Computed values

| formula | symmetry | theory | electron effective mass [m_e] |
|---|---|---|---|
| CaSn<sub>2</sub>Te<sub>3</sub> | P-3m1 | r2SCAN meta-GGA | 0.19 |